Calculated properties

formula	space group	method	formation energy [eV/atom]
WVS₄	#187	PBE+D3(BJ)	-0.98